DFT results

1. Ru-Sn-Pb compound Ru₂SnPb₃ in Fmm2: DFT-HSE06 bulk modulus B0 113 GPa
2. yttrium palladium germanide YPdGe₂ in P2₁/m, (010)-oriented surface, 8.5 Å thick film: DFT-PBEsol surface formation energy 1.03 J m-2
3. CdO₄S in Cmcm: DFT-r2SCAN a 5.346 Å, lattice constant b 8.223 Å, unit-cell edge length c 7.178 Å
4. tungsten molybdenum selenide WMo₂Se₆ in Cm: MACE-MPA-0+D3(BJ) (machine-learned potential) atomic volume 20.3 A^3/atom
5. Ti-Ta-Mo compound TiTaMo₂ in Cmcm: WC (remark: doubtful: it includes the strain energy of another functional's geometry) formation enthalpy -0.12 eV per atom
6. CuAu-I-type MnNi: mBEEF net spin moment 2.42 Bohr magnetons per atom
7. braggite (PdPt₃S₄), P incorporated on the S sublattice (P_S), sublattice concentration 1/16: vdW-DF2 (remark: doubtful: it includes the strain energy of another functional's geometry) substitutional energy 0.34 eV
8. Ca₂Li₄MgN₆Si₂ in C2/m, In incorporated on the Si sublattice (In_Si), sublattice concentration 1/4: vdW-DF-cx (remark: doubtful: it includes the strain energy of another functional's geometry) substitutional energy 5.85 eV
9. PSb₃Zr₅ in P6₃/mcm, neutral Sb on the Zr site (Sb_Zr) (17-fold site), 36 atoms per supercell, pure elements as reference: mBEEF (remark: doubtful: it includes the strain energy of another functional's geometry) E_form 3.59 eV
10. C₃Si₂Ta (110) in Cmc2₁, 14.8 Å thick film: DFT-PBEsol electronic DOS in a window of about ±0.2 eV centered on the Fermi energy 0.327 states/eV per atom
11. Rh-Cu-Ni-Al compound Rh₄CuNi₃Al₄ in Amm2: DFT-PBEsol atomic volume 14.9 A^3/atom
12. copper rhodium oxide CuRh₂O₄ in Fd-3m, P incorporated on the O sublattice (P_O), sublattice concentration 1/16: DFT-PBEsol (remark: doubtful) substitutional energy 1.41 eV
13. BiCu₂GeHf₂SbSi in I2₁2₁2₁: PET-OMat-S (machine-learned potential) aggregate shear-wave velocity VS 1.798 km s⁻¹, Debye temperature (elastic) 225.4 K
14. Ti2C in P-3m1, (10-10) surface, 10.5 Å film: r2SCAN+rVV10 work function φ 2.80 eV
15. Hf4BN3 in Pm-3m, neutral Hf vacancy (next to 6 N), 32-atom cell, from the pure elements: optPBE-vdW E_form 2.56 eV
16. cadmium mercury zinc sulfide CdHg₃Zn₄S₈ in P3m1, Ga incorporated on the Zn sublattice (Ga_Zn) (site 2 of 4), sublattice concentration 1/12: DFT-HSE06 calculated maximum gap around the Fermi energy 0.689 eV, calculated highest occupied to lowest unoccupied eigenvalue gap 0.000 eV
17. rhombohedral Bi2Se3 in R-3m, Lu substituting for Bi, 1 in 14: HSE06+D3(BJ) substitutional energy -4.03 eV
18. rutile O₂V in P4₂/mnm, Ge incorporated on the O sublattice (Ge_O), sublattice concentration 1/16: DFT-r2SCAN substitutional energy 3.38 eV
19. BCo₂GeY (100) in I4mm, 5.6 Å thick film: HSE12 electronic DOS in a window of about ±0.2 eV centered on the Fermi energy 0.310 states/eV per atom
20. SiSn in Pnnm: DFT-r2SCAN atomic volume 27.1 A^3/atom
21. tantalum niobium tungsten oxide TaNb₂WO₈ in Imm2: optB88-vdW (remark: doubtful: it includes the strain energy of another functional's geometry) formation enthalpy -2.46 eV per atom
22. indium chromium sulfide InCrS₃, neutral S vacancy defect (v_S) (next to 1 Cr and 2 In) in a sheet, simulation box of 20 atoms: HISS (remark: doubtful) ionization potential (IP) 6.87 eV
23. rubidium copper oxide RbCuO in I4/mmm, Zn incorporated on the Cu sublattice (Zn_Cu), sublattice concentration 1/12: BEEF-vdW (remark: doubtful: the cells may be in different spin or electronic states, so their differences needn't come from the stated change) calculated maximum gap around the Fermi energy 0.895 eV
24. Zr2TiSn in P4/mmm, Hf substituting for Zr, 1 in 16: DFT-r2SCAN a 4.332 Å, unit-cell edge length c 4.439 Å, ⟨dNN⟩ (dopant site, 12-fold coordination) 3.078 Å, lattice volume change on a per-atom basis -0.139 %